{"compound": "Li4SbVO6", "space_group": "C2", "method": "GGA-PBE", "magnetization M [Bohr magnetons per atom]": 0.17}
{"compound": "YFeO3", "space_group": "Pm-3m", "system": "on the lattice of YAlO3", "method": "GGA-PBE", "magnetization M [Bohr magnetons per atom]": 0.51}
{"compound": "Cu2MnBr6", "system": "sheet", "method": "GGA-PBEsol", "magnetization M [Bohr magnetons per atom]": 0.33}
{"compound": "orthorhombic ordered Sr0.5Ca0.5RuO3", "space_group": "Imm2, orthorhombic", "system": "uniaxially strained by +2% along [100]", "method": "GGA-PBEsol", "magnetization M [Bohr magnetons per atom]": 0.35}
{"compound": "tetragonal BaEuTi2O6", "space_group": "I-42m, tetragonal", "method": "AM05+U", "magnetization M [Bohr magnetons per atom]": 0.70}
{"compound": "Sr2MnTeO6", "space_group": "I4/m", "method": "GGA-PBE", "magnetization M [Bohr magnetons per atom]": 0.50}
{"compound": "orthorhombic Fe2PtNi", "space_group": "Pmm2, orthorhombic", "system": "biaxially strained by -0.5% in the (010) plane", "method": "r²SCAN", "magnetization M [Bohr magnetons per atom]": 1.73}
{"compound": "cubic Fe7Co", "space_group": "Im-3m, cubic", "method": "r²SCAN", "magnetization M [Bohr magnetons per atom]": 2.52}